Within DFT (r2SCAN), tetragonal CrNi4Cu [P4/mmm] is found to have a ρλ along the worst axis of 15.0 ×10⁻¹⁶ Ω m² and a degree of transport spin polarisation of 26 %.
orthorhombic Sc2TaRu3 [Cmmm] was studied in DFT (r2SCAN), where its ρλ along the worst axis equals 18.4 ×10⁻¹⁶ Ω m².